First-principles data

We ran harmonic transition-state theory on optB88-vdW//rev-vdW-DF2 on the reaction Ti(N(CH3)2)2N* → Ti(N(CH3)2)N* + N(CH3)2* on N/Ti-terminated TiN(100) (remark: the same calculation in rev-vdW-DF2 missed its lab check on barriers) and found that its log10 of the forward rate constant in s⁻¹ at 200 °C is -6.7, its log10 of the forward rate constant in s⁻¹ at 300 °C is -3.2, its log10 of the forward rate constant in s⁻¹ at 400 °C is -0.8 and its base-10 logarithm of the per-site reverse rate constant in s⁻¹ at 300 °C and unit coverages is 9.1.